Simulation summary

Compound  Symmetry  System  Theory  Result
SrLa2Te4  I-42d  (110) surface  r2SCAN  surface formation energy 0.5 J/m^2
RuSr3O6  P21/c  -  r2SCAN  enthalpy of formation -2.3 eV atom⁻¹
TaMnAl  Cmcm  -  r2SCAN  crystallographic density Dx 9.73 g/cm^3; energy relative to competing phases -26 meV per atom; cohesive energy of the solid 5.24 eV atom⁻¹; density of states at the Fermi level 0.59 per eV per atom
GaBa2Ge  Amm2  -  r2SCAN  volume per atom 35 Å³ per atom
Cu3Sr6N5  P42mc  -  r2SCAN  net spin moment 0.0 μB/atom
Fe5Co6Al  Immm  -  r2SCAN+DMFT at 600 K with a fixed double counting  DMFT magnetic-ion character of the band-edge states (lesser of the two edge values, 0 if there is no gap or a broad band defines it) 0.00 %; mean long-time local moment on iron in dynamical mean-field theory 2.41 Bohr magnetons
NbAu2CuTe4  P-42m  -  r2SCAN+rVV10  bulk modulus 36 GPa
β-WLa2O6  -  -  HSE06  computed smallest direct gap 4.81 eV